First-principles data

[HSE06 hybrid DFT] Hf-site Ga near the a-HfO2/a-InGaZnO4 interface, z = 0.6 Å into a-HfO2 (z = 0 at interface 2), bonding neighbors: 8 O (remark: one site in one model; a metastable level; involves a charge at which the stack's own anions bond to each other; this method missed its lab check; includes rebonding): mass-weighted displacement ΔQ between the charge states (+1/0) = 8.9 amu^½ Å
[r2SCAN+rVV10] α-cristobalite SiO2(101) with 4.9 Q3 silanols (single Si-OH) per nm², reaction O-ZnCl* + H → O-Zn* + HCl (ligand's removal by a hydrogen atom; following O-H* + ZnCl2 → O-ZnCl* + HCl; the grafted Zn is bonded to one O and one OH of the surface), A = 1.63 nm² per surface cell: zero-point correction to the activation barrier (from the adsorbed state) = 0.05 eV, zero-point correction to the transition-state energy (relative to the separated reactants) = 0.06 eV, zero-point correction to the adsorption energy before reaction = 0.01 eV, zero-point correction to the reaction energy (from the separated reactants to the separated products) = 0.13 eV
[RPBE//r2SCAN+rVV10] (111) face of silicon with all top-layer atoms singly terminated by OH, etch step (*Si)3Si(OH) + HCl(g) → (*Si)2SiCl(OH) + *SiH (HCl breaking the Si-Si back bond), simulation cell of 1.15 nm² (remark: not checked against measurements; a proton is already shared or passed in the adsorbed state): adsorption energy before reaction (negative if bound) = -0.03 eV
[HSE06 on r2SCAN geometries] amorphous InGaO_x (In/Ga = 3/1), O atom (bonded to 4 In; 2.96 Å from the defect) at an O vacancy (charge +2; the missing O was bonded to 3 In and 1 Ga; nearest metals In at 2.2 Å, Ga at 2.2 Å, In at 2.3 Å, In at 2.5 Å and In at 3.3 Å) (remark: such values missed their lab check; a learned potential made the glass; the structure isn't a minimum in HSE06): quadrupole coupling C_Q of ¹⁷O = 3.10 MHz
[r2SCAN with semicore states] amorphous In-Ga-Zn oxide (In:Ga:Zn = 5:1:6), Zn atom (bonded to 4 O at 1.91 to 2.01 Å) (the lower in coupling of 2 such), defect-free, quenched sample 7 (remark: such values missed their lab check; a learned potential made the glass): quadrupole coupling C_Q of ⁶⁷Zn = 19.4 MHz
[r2SCAN+rVV10] clean (-111) facet of m-ZrO2, etch step *ZrCl + *O + HCl(g) → *ZrCl-Cl + *O-H, where Cl is shared with Zr (HCl splitting its H-Cl bond; once the site has reacted with 1 HCl), surface area of 1.33 nm² per cell: length of the new Zr-Cl bond in the product = 2.85 Å
[RPBE] cubic TaC, N at an interstitial site, lowest-energy structure on the migration pathway (remark: not checked against measurements): lowest principal value of the elastic dipole (positive if it expands the crystal) = 19.6 eV, middle principal value of the elastic dipole (positive if it expands the crystal) = 19.6 eV, highest principal value of the elastic dipole (positive if it expands the crystal) = 25.6 eV
[r2SCAN meta-GGA] V_O defect in the interface region of Si2N2O on Si(001), z = 4.0 Å into a-Si2N2O (z = 0 at interface 1), bonding neighbors: 2 Si (remark: one site in one model; one charge is only metastable; the same calculation in HSE06 missed its lab check): transition level above valence band of Si (+2/+1) = -0.07 eV, transition level above valence band of Si (+2/0) = -0.75 eV, transition level above valence band of Si (+1/0) = -1.44 eV
[HSE06 on r2SCAN geometries] non-crystalline In–Ga–Zn oxide with [In]:[Ga]:[Zn] = 4:2:3, O atom (neighbours Ga at 1.94 Å (which has 3 O), Zn at 2.03 Å (4 O), In at 2.19 Å (5 O), In at 2.25 Å (6 O); 3.37 Å from the defect) at an O vacancy holding one H (charge -1; as H on metal; the missing O was bonded to 1 In, 1 Ga and 2 Zn; nearest metals Zn at 1.6 Å, Ga at 1.7 Å, Zn at 2.0 Å, In at 2.6 Å and Zn at 3.2 Å) (remark: such values missed their lab check; a learned potential made the glass; it may ionize in a larger cell; metals trap two of the electrons, and in HSE06 such forms are almost never as stable as charge +1; the sign means little, as η is near 1): quadrupole coupling C_Q of ¹⁷O = 2.01 MHz, field-gradient asymmetry η = 0.87
[PBE0-D3(BJ) on r2SCAN+rVV10 geometries] a-Si2N2O, reaction Si-N + H2S → Si-SH + H-N of one molecule with one Si-N bond, at one 1.87 Å Si–N bond chosen for both a low-energy transition state and a low-energy product, with the attacked Si bonded to 1 O and 3 N and the leaving N bonded to 3 Si at 89° and 153° to the bond (remark: not checked against measurements; a learned potential made the glass): energy of the molecule beside the bond before it reacts (relative to the free gas and the empty glass) = 0.17 eV
[PBEsol on r2SCAN geometries] interstitial Ga in amorphous LaAlO3, cell average, taking the minimum-energy configuration from each cell (remark: not checked against measurements; a learned potential made the glass; charge or spin leaves the guest in some cells): transition level above valence band (+1/0) = 3.29 eV
[G0W0@ωB97X-D3(BJ)//ωB97X-D3(BJ)] gaseous EtCOMe, name: 2-butanone: binding energy of occupied level 7 (counted from the highest, with levels of like energy grouped) = 16.3 eV, binding energy of occupied level 8 (counted from the highest, with levels of like energy grouped) = 16.3 eV, binding energy of occupied level 9 (counted from the highest, with levels of like energy grouped) = 17.9 eV
[LAK on r2SCAN geometries] amorphous InZnO_x (In/Zn = 2/1), In atom (bonded to 5 O at 2.04 to 2.30 Å), sample 3, generated by quenching, no defect introduced (remark: such values missed their lab check, which had only other elements; a learned potential made the glass): quadrupole coupling C_Q of ¹¹⁵In = -185 MHz
[HSE06 on r2SCAN+rVV10 geometries] GaN (wurtzite), Cr content 16.7% of cation sites, stress-free, one Ga40Cr8N48 SQS, most favourable unconstrained ferroelectric reversal path identified in a cell of 48 f.u.: calculated band gap (at the transition state) = 1.5 eV
[RPBE//r2SCAN+rVV10] clean (0001)-oriented β-Si3N4 surface, etch step NF3(g) → 3 F (each on 1 Si) + N (on 1 N), with the surface's Si-N parted, and Si-N and Si-N formed (NF3 breaking its N-F bond), simulation cell of 1.50 nm² (remark: not checked against measurements; the surface is metastable, as it has a lower form): adsorption energy before reaction (negative if bound) = 0.13 eV, reaction energy (from the separated reactants to the product) = -11.79 eV
[PBEsol ΔSCF on HSE06 geometries] Si3N4 on the polar faces of Al0.25Ga0.75N, N atom (bonded to 2 Al at 1.84 to 1.96 Å and 2 Ga at 1.90 to 1.91 Å; 4.6 Å from the defect's centre; 1.3 Å into the Al0.25Ga0.75N from the interface at the N face (000-1) of Al0.25Ga0.75N) at an N vacancy (charge +2; spin moment 1 μB; 5.8 Å into the Al0.25Ga0.75N from the interface at the N face (000-1) of Al0.25Ga0.75N) in a stack (remark: atoms' shifts narrowly missed their lab check; one small model of the interface; the mean of any spin-split line): core-level N 1s binding-energy shift (relative to the mean line inside the Al0.25Ga0.75N without the defect) = 0.33 eV
[HSE06 ΔSCF on r2SCAN+rVV10 geometries] (100)-oriented Si0.5Ge0.5 with a bare surface (tilted dimers, p(2×2) superstructure), N atom (in FN; bonded to F, and to Si and Ge of the surface) of reacted NF3 (split into FN (on Ge and Si), F (on Si) and F (on Ge)), surface coverage 0.82 nm⁻² (remark: one random arrangement of the alloy; other products may be lower; less sure, as electrons probably drifted into a level that the hole pulls down): core-level N 1s binding energy (from the vacuum level of the adsorbate-free surface, calibrated to one measured line) = 403.93 eV
[DD-PBE0 on HSE06 geometries] argutite (GeO2), Al-N pair (Al_Ge–N_O), charge +1, spin 1/2, about C1 symmetry, nucleus: O with 3 Ge at 1.85 to 1.92 Å, 2.5 Å from the atom with the most spin (remark: this charge is never the stable one): isotropic ¹⁷O hyperfine coupling a = -5.02 MHz, axial ¹⁷O hyperfine coupling b (A∥ = a + 2b) = -3.21 MHz, quadrupole coupling eQVzz/h of ¹⁷O = 7.78 MHz, net spin on the atom (in its Voronoi cell) = 0.015 electrons
[G0W0@ωB97X-D3(BJ)//ωB97X-D3(BJ)] gaseous Ni(OH)(iPr-amd), name: (N,N'-diisopropylacetamidinato)(hydroxo)nickel (remark: not checked against measurements): binding energy of occupied level 43 (counted from the highest, with levels of like energy grouped) = 20.3 eV, binding energy of occupied level 44 (counted from the highest, with levels of like energy grouped) = 22.4 eV, binding energy of occupied level 45 (counted from the highest, with levels of like energy grouped) = 23.6 eV, binding energy of occupied level 46 (counted from the highest, with levels of like energy grouped) = 23.6 eV, binding energy of occupied level 47 (counted from the highest, with levels of like energy grouped) = 25.1 eV, binding energy of occupied level 48 (counted from the highest, with levels of like energy grouped) = 26.9 eV
[r2SCAN on r2SCAN+rVV10 geometries] amorphous SiO2 with one OH group to six Si (modelled as Si36O75H6), one NO molecule, at one cell's lowest site, centred 3.09 Å from the nearest atom of the undisturbed glass, closest contact N to H 2.79 Å (remark: not checked against measurements; the glass is a bond-switching model; the search can miss sites where the gas takes an electron or reacts): solution energy (from the free gas, negative if bound) = -0.12 eV
[r2SCAN meta-GGA] non-crystalline In–Ga–Zn oxide with [In]:[Ga]:[Zn] = 1:1:2, O atom (bonded to 2 In and 1 Ga; 3.68 Å from the defect) at interstitial H (charge +1; as a hydroxyl; nearest metals Zn at 2.4 Å, In at 2.6 Å, In at 2.7 Å, Zn at 2.9 Å and Zn at 3.0 Å) (remark: such values missed their lab check; a learned potential made the glass; the sign means little, as η is near 1): quadrupole coupling C_Q of ¹⁷O = 3.93 MHz, field-gradient asymmetry η = 0.95
[RPBE//rev-vdW-DF2] adsorbed PF3 on Rh(100) (remark: the same calculation in rev-vdW-DF2 missed its lab check): adsorption energy (negative if bound) = -1.27 eV, formation energy (against HF(g), PH3(g) and H2(g)) = -2.28 eV
[rev-vdW-DF2] TaF5* → TaF4* + F* on I-precovered, Si-terminated TaSi2(10-12) (6.5 I/nm²), in-plane cell area 1.53 nm² (remark: this method missed its lab check on clean surfaces' barriers; the search may have missed a lower arrangement of the layer): energy of the transition state relative to the gas-phase reactant = 1.00 eV
[r2SCAN+rVV10] germanium dangling bond with two Ge neighbors and one O neighbor, near the interface between Ge(001) and Al2O3, 0.3 Å into the Ge from interface 2, the lower (001) face of Ge against Al2O3, total charge 0, reaction: Ge-H + H2O → Ge-OH + H2 (remark: one path at one site in one model; not checked against measurements): forward barrier = 1.67 eV, reverse barrier = 0.73 eV, reaction energy (final less initial state) = 0.94 eV